Computed values

HSE06 run on hexagonal GaN, point defect Ir_i, q = +2, S = 1/2, approximate Cs symmetry (remark: this charge is never the stable one) finished: total spin population on the Ga atoms = 0.03 electrons, total spin population on the Ir atoms = 0.52 electrons, total spin population on the N atoms = 0.45 electrons
optB88-vdW//rev-vdW-DF2 run on *Si3H8 decomposition to *SiH3SiH2 + *SiH3 over the Si-terminated (111) facet of NiSi2 already covered by 15.6 Ni adatoms per nm², supercell area of 1.15 nm² (remark: the same calculation in rev-vdW-DF2 missed its lab check on clean surfaces' barriers; the barrier may be far too high, as the path may not begin at the reactant's lowest pose; the saddle is mainly another motion than the bond's breaking; it binds differently on the clean surface) finished: transition-state energy relative to that on the clean surface, both referenced to the gas phase = -2.40 eV
LDA run on perovskite SrTiO3 with 2 Sr replaced by Na and 2 Ti by Nb in a supercell of 8 formula units, single special quasi-random structure, zero-stress relaxed, space group Cm (No. 8), pseudocubic axes with a ≤ b ≤ c, monodomain, 0 K, constant-strain conditions (remark: the same calculation in r2SCAN+rVV10 missed its lab check; a very soft mode makes the permittivity uncertain along one axis; functionals give different space groups; the cell is polar, so this may be a frozen ferroelectric's response; omits the quantum motion that keeps real SrTiO3 non-polar) finished: lowest eigenvalue of ε(0) = 93.5, middle eigenvalue of ε_static = 124, max. principal static k-value = 280
LAK on r2SCAN geometries run on InN (P63mc) with Ge on 6.25% of the In sites (2.0×10²¹ cm⁻³), periodic array of neutral dopants, at the undoped r2SCAN lattice, no spin-orbit coupling (remark: not checked against measurements) finished: E_F − E_CBM of the pure host at equal electron concentration with a homogeneous compensating background charge = 2.031 eV